Crystal  Symmetry  System  Method  Remark  Result
cubic germanium  #227  Al replacing Ge at the coherent twin interface with (111) twin plane, charge -1, relative to its site in the bulk  r²SCAN (VASP)  not checked against measurements  site energy ΔE in a hexagonal (ABA) stacking environment, 1.2 Å from the central plane of the planar defect 0.006 eV; E$_{seg}$ (cubic stacking, 2.1 Å from the fault midplane) 0.007 eV; E$_{seg}$ (cubic stacking, 4.5 Å from the fault midplane) -0.002 eV; E$_{seg}$ (cubic stacking, 5.3 Å from the fault midplane) 0.003 eV
cubic gallium(III) arsenide  #216  vacant As site at an extrinsic-type stacking fault on the (111) plane, charge +1, relative to its site in the bulk on the polar fault's lower-energy side  r²SCAN (VASP)  not checked against measurements; uncertain by about 0.005 eV from the potential step across the fault  segregation energy in a cubic-stacked layer 1.2 Å from the fault centre towards the cation face -0.032 eV; relative energy of the site in a hexagonally stacked layer 2.0 Å from the fault centre towards the anion-terminated face -0.043 eV; E$_{site}$ at d = 4.5 Å from the fault center (cation-face side, hexagonal layer) -0.039 eV; site energy at 5.3 Å from the fault center toward the anion face (cubic stacking) -0.041 eV; site energy at 8.6 Å from the fault center toward the anion face (cubic stacking) 0.000 eV
SiC  P63mc  interstitial Li at the triple Shockley stacking fault (5,3) on (0001), 4H polytype, Zhdanov numbers counted towards the Si face, charge +1, relative to its lowest site in the bulk on the polar fault's lower-energy side  HSE06 on r²SCAN geometries (VASP)  not checked against measurements; uncertain by about 0.01 eV from the potential step across the fault  relative defect energy ΔE at a site neighbouring 4 C, 2.2 Å from the fault mid-plane on the anion-face side 0.130 eV; relative defect energy ΔE at a site neighbouring 4 C, 4.7 Å from the fault mid-plane on the anion-face side 0.063 eV